thermal ALD of Rh on Rh(111) from RhCl3, then CH3CH2I, then H2 (doses: 10 Pa for 2 s then 100 Pa for 10 s then 100 Pa for 10 s, with 5 s purges) was studied in a mean-field microkinetic model on r2SCAN+rVV10//rev-vdW-DF2 (worse than guessing on published processes) (remark: this model missed its lab check; the slab's lower magnetic state isn't used; no growth of Rh; that may be false, as this functional puts deposition too far uphill), where its net GPC (Rh, 100 °C) equals 0.00 atoms/nm².